First-principles data

wurtzite GaN with Mg on 16.7% of the cation sites and Ge on 16.7% of the cation sites (stress-free, one quasi-random Ga32Mg8Ge8N48 cell, lowest unconstrained path found for polarization reversal in 48 formula units) was studied in r²SCAN+rVV10 (remark: not checked against measurements), where its polarization switching barrier equals 106.4 meV per formula unit.
Within RPBE on r²SCAN+rVV10 geometries, ferroelectric t-BaTiO3(001) (P4mm) between (001)-oriented platinum plates with no voltage across them (17 cation planes thick, ending in TiO2, fcc Pt strained to fit the film, abrupt single-domain model, with Nb in place of all the outermost cations at its top interface, polarized toward the top interface) (remark: not checked against measurements) is found to have a through-thickness electric field in the film (positive along P, negative against it) of 0.7 MV/cm.